Simulation summary

| Formula | Case | Method | CQ(⁷⁵As) [MHz] | net unpaired spin inside the atomic Voronoi polyhedron [electrons] |
|---|---|---|---|---|
| zinc-blende gallium arsenide | N interstitial, charge 0, spin 1/2, about C2v symmetry, nucleus: As with 1 N at 1.78 Å and 2 Ga at 2.41 Å, with the most spin | PBEsol on HSE06 geometries | -82.2 | 0.566 |